At the r2SCAN level, an O atom (bonded to 1 Ga and 2 Zn; 2.92 Å from the defect) at an O vacancy holding two H (charge 0; as two H on metals; the missing O was bonded to 4 Zn; nearest metals Zn at 1.6 Å, Zn at 2.1 Å, Zn at 2.1 Å, Zn at 2.7 Å and Zn at 3.5 Å) in non-crystalline Ga-Zn oxide of metal composition Ga:Zn = 1:5 (remark: such values missed their lab check; a learned potential made the glass; includes a lasting rearrangement of the glass) shows a NQCC C_Q for ¹⁷O of 5.66 MHz and an electric field gradient asymmetry parameter of 0.28.
At the r2SCAN level, an O atom (bonded to 4 In at 2.11 to 2.32 Å) in non-crystalline In-Zn oxide of metal composition In:Zn = 2:1 (defect-free, quenched sample 6) (remark: such values missed their lab check; a learned potential made the glass) shows a NQCC C_Q for ¹⁷O of 2.75 MHz and an electric field gradient asymmetry parameter of 0.77.
At the HSE06 on r²SCAN geometries level, an O atom (bonded to 4 Zn; 2.75 Å from the defect) at an O vacancy holding two H (charge +2; as one H on metal and a hydroxyl; the missing O was bonded to 1 Ga and 3 Zn; nearest metals Ga at 1.7 Å, Zn at 2.3 Å, Zn at 2.8 Å, Zn at 3.0 Å and Zn at 3.4 Å) in amorphous Ga-Zn oxide (Ga:Zn = 1:2) (remark: such values missed their lab check; a learned potential made the glass) shows a NQCC C_Q for ¹⁷O of -1.87 MHz.
According to r2SCAN, an O atom (bonded to 2 Ga and 1 Zn; 3.60 Å from the defect) at an O vacancy (charge +2; the missing O was bonded to 3 Ga; nearest metals Ga at 1.9 Å, Ga at 2.8 Å, Ga at 2.9 Å, Ga at 3.1 Å and Ga at 3.6 Å) in non-crystalline Ga-Zn oxide of metal composition Ga:Zn = 5:1 (remark: such values missed their lab check; a learned potential made the glass; includes a lasting rearrangement of the glass) has a NQCC C_Q for ¹⁷O of 4.96 MHz and an electric field gradient asymmetry parameter of 0.58.
At the LAK on r²SCAN geometries level, an O atom (bonded to 2 Ga and 1 Zn; 3.41 Å from the defect) at an O vacancy (charge +2; the missing O was bonded to 2 Ga and 1 Zn; nearest metals Zn at 1.9 Å, Ga at 1.9 Å, Ga at 3.0 Å, Zn at 3.3 Å and Ga at 3.5 Å) in non-crystalline Ga-Zn oxide of metal composition Ga:Zn = 2:1 (remark: such values missed their lab check; a learned potential made the glass) shows a NQCC C_Q for ¹⁷O of 5.21 MHz.
At the r2SCAN level, an O atom (bonded to 2 In and 1 Zn; 3.27 Å from the defect) at interstitial H (charge -1; as a hydroxyl; nearest metals Zn at 2.4 Å, Zn at 2.4 Å, In at 2.6 Å, In at 2.7 Å and Ga at 3.1 Å) in a-InGaZnO (In:Ga:Zn = 5:1:6) (remark: such values missed their lab check; a learned potential made the glass; it may ionize in a larger cell; metals trap two of the electrons, and in HSE06 such forms are almost never as stable as charge +1; the sign means little, as η is near 1) shows a NQCC C_Q for ¹⁷O of 3.76 MHz and an electric field gradient asymmetry parameter of 0.95.
According to LAK on r²SCAN geometries, an O atom (neighbours Ga at 1.81 Å (which has 4 O), Zn at 1.93 Å (4 O), Zn at 1.98 Å (5 O); 3.11 Å from the defect) at an O vacancy holding one H (charge -1; as H on metal; the missing O was bonded to 2 Ga and 1 Zn; nearest metals Zn at 1.7 Å, Ga at 1.9 Å, Zn at 2.5 Å, Zn at 3.0 Å and Ga at 3.1 Å) in non-crystalline Ga-Zn oxide of metal composition Ga:Zn = 1:1 (remark: such values missed their lab check; a learned potential made the glass; metals trap two of the electrons; includes a lasting rearrangement of the glass) has a NQCC C_Q for ¹⁷O of 3.88 MHz and an electric field gradient asymmetry parameter of 0.49.
According to HSE06 on r²SCAN geometries, an O atom (bonded to 2 In and 2 Ga at 1.94 to 2.35 Å) in amorphous In-Ga-Zn oxide (In:Ga:Zn = 1:2:1) (defect-free, quenched sample 6) (remark: such values missed their lab check; a learned potential made the glass) has a NQCC C_Q for ¹⁷O of 2.57 MHz.
At the r2SCAN level, an O atom (bonded to 3 In and 1 Zn; 3.90 Å from the defect) at an O vacancy holding two H (charge +2; as one H on metal and a hydroxyl; the missing O was bonded to 2 Ga and 1 Zn; nearest metals Ga at 1.8 Å, Zn at 1.9 Å, Ga at 2.8 Å, Ga at 3.2 Å and In at 3.5 Å) in a-InGaZnO (In:Ga:Zn = 10:1:1) (remark: such values missed their lab check; a learned potential made the glass) shows a NQCC C_Q for ¹⁷O of 3.93 MHz and an electric field gradient asymmetry parameter of 0.56.
According to r2SCAN, an O atom (bonded to 1 Ga and 2 Zn; 3.16 Å from the defect) at an O vacancy (charge +2; the missing O was bonded to 1 In, 1 Ga and 1 Zn; nearest metals In at 2.2 Å, Ga at 2.3 Å, Zn at 2.4 Å, Zn at 3.2 Å and Zn at 3.3 Å) in a-InGaZnO (In:Ga:Zn = 1:1:2) (remark: such values missed their lab check; a learned potential made the glass) has a NQCC C_Q for ¹⁷O of 5.75 MHz and an electric field gradient asymmetry parameter of 0.58.
According to HSE06 on r²SCAN geometries, an O atom (bonded to 2 Ga at 1.78 to 1.80 Å) in amorphous In-Ga-Zn oxide (In:Ga:Zn = 1:4:1) (defect-free, quenched sample 6) (remark: such values missed their lab check; a learned potential made the glass) has a NQCC C_Q for ¹⁷O of -5.56 MHz.
According to LAK on r²SCAN geometries, an O atom (bonded to 3 In; to 4 In without the defect; 3.08 Å from the defect) at an O vacancy holding one H (charge -1; as H on metal; the missing O was bonded to 2 In, 1 Ga and 1 Zn; nearest metals In at 1.7 Å, Ga at 1.8 Å, Zn at 2.3 Å, In at 2.5 Å and Zn at 3.8 Å) in a-InGaZnO (In:Ga:Zn = 4:1:1) (remark: such values missed their lab check; a learned potential made the glass; metals trap two of the electrons, and in HSE06 such forms are almost never as stable as charge +1) has a NQCC C_Q for ¹⁷O of 1.61 MHz.
At the LAK on r²SCAN geometries level, an O atom (bonded to 1 In and 2 Ga; 3.28 Å from the defect) at interstitial H (charge -1; as H on metal; nearest metals In at 1.8 Å, Ga at 1.9 Å, In at 2.5 Å, Zn at 2.6 Å and In at 3.2 Å) in amorphous In-Ga-Zn oxide (In:Ga:Zn = 2:3:1) (remark: such values missed their lab check; a learned potential made the glass; usually not the lowest form at this charge) shows a NQCC C_Q for ¹⁷O of 4.58 MHz.
According to LAK on r²SCAN geometries, an O atom (bonded to 3 Ga; 3.84 Å from the defect) at an O vacancy (charge 0; the missing O was bonded to 1 In and 2 Ga; nearest metals Ga at 1.5 Å, In at 1.8 Å, Ga at 2.3 Å, Ga at 3.2 Å and Ga at 3.4 Å) in amorphous In-Ga oxide (In:Ga = 1:5) (remark: such values missed their lab check; a learned potential made the glass) has a NQCC C_Q for ¹⁷O of 6.22 MHz.
According to HSE06 on r²SCAN geometries, an O atom (bonded to 2 In and 1 Zn at 1.98 to 2.14 Å) in a-InGaZnO (In:Ga:Zn = 2:1:2) (defect-free, quenched sample 6) (remark: such values missed their lab check; a learned potential made the glass) has a NQCC C_Q for ¹⁷O of 5.12 MHz.
According to r2SCAN, an O atom (bonded to 3 Ga; to 4 Ga without the defect; 2.36 Å from the defect) at an O vacancy (charge 0; the missing O was bonded to 3 Ga; nearest metals Ga at 1.6 Å, Ga at 1.7 Å, Ga at 1.8 Å, Ga at 3.2 Å and Ga at 3.4 Å) in amorphous Ga2O3 (remark: such values missed their lab check; a learned potential made the glass) has a NQCC C_Q for ¹⁷O of 2.98 MHz and an electric field gradient asymmetry parameter of 0.50.
According to HSE06 on r²SCAN geometries, an O atom (bonded to 1 In and 2 Ga at 1.83 to 2.16 Å) (the higher in coupling of 2 such) in non-crystalline In-Ga oxide of metal composition In:Ga = 1:2 (defect-free, quenched sample 6) (remark: such values missed their lab check; a learned potential made the glass) has a NQCC C_Q for ¹⁷O of 5.72 MHz.
According to LAK on r²SCAN geometries, an O atom (bonded to 1 In and 2 Ga; 2.67 Å from the defect) at an O vacancy holding one H (charge +1; as H on metal; the missing O was bonded to 3 In and 1 Ga; nearest metals In at 2.0 Å, In at 2.1 Å, Ga at 2.1 Å, In at 2.7 Å and Ga at 3.7 Å) in non-crystalline In-Ga oxide of metal composition In:Ga = 3:1 (remark: such values missed their lab check; a learned potential made the glass) has a NQCC C_Q for ¹⁷O of 5.00 MHz.
According to HSE06 on r²SCAN geometries, an O atom (bonded to 2 Ga and 1 Zn; 2.50 Å from the defect) at interstitial H (charge -1; as a hydroxyl; nearest metals Zn at 2.5 Å, Zn at 2.6 Å, In at 2.8 Å, Ga at 2.9 Å and Zn at 3.1 Å) in amorphous InGaZnO4 of low density (5.24 g/cm³) (remark: such values missed their lab check; a learned potential made the glass; the structure isn't a minimum in HSE06; metals trap two of the electrons, and in HSE06 such forms are almost never as stable as charge +1) has a NQCC C_Q for ¹⁷O of 5.42 MHz.
At the HSE06 on r²SCAN geometries level, an O atom (bonded to 4 In; 3.32 Å from the defect) at interstitial H (charge +1; as a hydroxyl; nearest metals In at 2.5 Å, In at 2.6 Å, In at 2.7 Å, In at 2.8 Å and In at 3.2 Å) in non-crystalline In-Zn oxide of metal composition In:Zn = 5:1 (remark: such values missed their lab check; a learned potential made the glass) shows a NQCC C_Q for ¹⁷O of 1.46 MHz.
At the LAK on r²SCAN geometries level, an O atom (bonded to 1 In and 3 Zn; 2.18 Å from the defect) at an O vacancy holding two H (charge 0; as two H on metals; the missing O was bonded to 1 In and 3 Zn; nearest metals In at 2.0 Å, Zn at 2.1 Å, Zn at 2.1 Å, Zn at 2.3 Å and In at 3.3 Å) in non-crystalline In-Zn oxide of metal composition In:Zn = 1:3 (remark: such values missed their lab check; a learned potential made the glass) shows a NQCC C_Q for ¹⁷O of -1.50 MHz.
According to LAK on r²SCAN geometries, an O atom (bonded to 2 In and 2 Zn; 3.22 Å from the defect) at an O vacancy with one H 2.6 Å away (charge +1; as H on metal; the missing O was bonded to 1 In and 3 Zn; the metals nearest to the vacant site are Zn at 2.4 Å, Zn at 2.6 Å, Zn at 2.7 Å, In at 2.9 Å and Zn at 3.1 Å) in non-crystalline In-Zn oxide of metal composition In:Zn = 1:5 (remark: such values missed their lab check; a learned potential made the glass; includes a lasting rearrangement of the glass) has a NQCC C_Q for ¹⁷O of -3.04 MHz.
At the HSE06 on r²SCAN geometries level, an O atom (bonded to 2 In and 2 Zn; 3.54 Å from the defect) at an O vacancy with one H 2.5 Å away (charge -1; as H on metal; the missing O was bonded to 2 In, 1 Ga and 1 Zn; the metals nearest to the vacant site are In at 1.8 Å, In at 1.9 Å, In at 2.7 Å, In at 3.3 Å and Ga at 3.6 Å) in amorphous In-Ga-Zn oxide (In:Ga:Zn = 5:1:3) (remark: such values missed their lab check; a learned potential made the glass; it may ionize in a larger cell; metals trap two of the electrons, and in HSE06 such forms are almost never as stable as charge +1) shows a NQCC C_Q for ¹⁷O of -2.41 MHz.
At the LAK on r²SCAN geometries level, an O atom (bonded to 2 In, 1 Ga and 1 Zn; 2.72 Å from the defect) at interstitial H (charge -1; as H on metal; nearest metals In at 1.8 Å, In at 1.9 Å, Ga at 2.9 Å, Ga at 3.0 Å and Ga at 3.1 Å) in a-InGaZnO (In:Ga:Zn = 3:2:1) (remark: such values missed their lab check; a learned potential made the glass; usually not the lowest form at this charge; includes a lasting rearrangement of the glass) shows a NQCC C_Q for ¹⁷O of -2.57 MHz.
According to r2SCAN, an O atom (bonded to 1 In, 1 Ga and 2 Zn; 3.83 Å from the defect) at an O vacancy (charge 0; the missing O was bonded to 2 Ga and 2 Zn; nearest metals Ga at 1.5 Å, Ga at 1.6 Å, Zn at 2.5 Å, Zn at 2.8 Å and Zn at 3.3 Å) in amorphous In-Ga-Zn oxide (In:Ga:Zn = 1:1:4) (remark: such values missed their lab check; a learned potential made the glass; includes a lasting rearrangement of the glass) has a NQCC C_Q for ¹⁷O of -3.34 MHz and an electric field gradient asymmetry parameter of 0.25.
At the HSE06 on r²SCAN geometries level, an O atom (bonded to 1 In and 2 Zn; 3.27 Å from the defect) at an O vacancy holding one H (charge +1; as H on metal; the missing O was bonded to 1 In and 2 Zn; nearest metals Zn at 1.8 Å, Zn at 1.9 Å, In at 2.4 Å, In at 3.4 Å and Zn at 3.5 Å) in non-crystalline In-Zn oxide of metal composition In:Zn = 1:1 (remark: such values missed their lab check; a learned potential made the glass) shows a NQCC C_Q for ¹⁷O of 4.61 MHz.
According to HSE06 on r²SCAN geometries, an O atom (bonded to 1 In, 1 Ga and 2 Zn; 2.26 Å from the defect) at interstitial H (charge -1; as a hydroxyl; nearest metals Zn at 2.4 Å, Zn at 2.4 Å, Ga at 2.8 Å, In at 2.9 Å and Ga at 3.0 Å) in a-InGaZnO (In:Ga:Zn = 2:1:1) (remark: such values missed their lab check; a learned potential made the glass; it may ionize in a larger cell; metals trap two of the electrons, and in HSE06 such forms are almost never as stable as charge +1) has a NQCC C_Q for ¹⁷O of 4.21 MHz.
At the HSE06 on r²SCAN geometries level, an O atom (bonded to 1 In, 1 Ga and 1 Zn; to 1 In, 1 Ga and 2 Zn without the defect; 3.40 Å from the defect) at an O vacancy (charge +2; the missing O was bonded to 3 In and 1 Zn; nearest metals Zn at 2.4 Å, In at 2.4 Å, In at 2.5 Å, In at 2.7 Å and In at 2.9 Å) in a-InGaZnO (In:Ga:Zn = 1:3:6) (remark: such values missed their lab check; a learned potential made the glass; includes a lasting rearrangement of the glass) shows a NQCC C_Q for ¹⁷O of 5.09 MHz.
According to r2SCAN, an O atom (bonded to 3 Ga; 3.03 Å from the defect) at an O vacancy (charge +2; the missing O was bonded to 1 In and 2 Ga; nearest metals Ga at 1.7 Å, Ga at 1.8 Å, In at 2.1 Å, Ga at 2.9 Å and Ga at 3.2 Å) in non-crystalline In-Ga oxide of metal composition In:Ga = 1:1 (remark: such values missed their lab check; a learned potential made the glass; includes a lasting rearrangement of the glass) has a NQCC C_Q for ¹⁷O of 5.53 MHz and an electric field gradient asymmetry parameter of 0.33.
According to r2SCAN, an O atom (bonded to 1 In and 2 Ga; 2.60 Å from the defect) at interstitial H (charge -1; as a hydroxyl; nearest metals Ga at 2.4 Å, Ga at 2.5 Å, In at 2.6 Å, In at 2.7 Å and Zn at 3.2 Å) in a-InGaZnO (In:Ga:Zn = 3:1:2) (remark: such values missed their lab check; a learned potential made the glass; it may ionize in a larger cell; metals trap two of the electrons, and in HSE06 such forms are almost never as stable as charge +1) has a NQCC C_Q for ¹⁷O of 5.78 MHz and an electric field gradient asymmetry parameter of 0.32.
According to HSE06 on r²SCAN geometries, an O atom (bonded to 2 In, 1 Ga and 1 Zn; 2.89 Å from the defect) at an O vacancy holding one H (charge +1; as H on metal; the missing O was bonded to 2 In and 2 Zn; nearest metals Zn at 2.0 Å, In at 2.1 Å, In at 2.4 Å, Zn at 2.5 Å and Zn at 3.5 Å) in a-InGaZnO (In:Ga:Zn = 2:1:3) (remark: such values missed their lab check; a learned potential made the glass) has a NQCC C_Q for ¹⁷O of 1.85 MHz.
According to HSE06 on r²SCAN geometries, an O atom (bonded to 2 In and 2 Zn; 2.51 Å from the defect) at interstitial H (charge +1; as a hydroxyl; nearest metals Zn at 2.3 Å, Zn at 2.5 Å, In at 2.7 Å, In at 2.7 Å and In at 2.7 Å) in non-crystalline In-Zn oxide of metal composition In:Zn = 1:2 (remark: such values missed their lab check; a learned potential made the glass) has a NQCC C_Q for ¹⁷O of -2.65 MHz.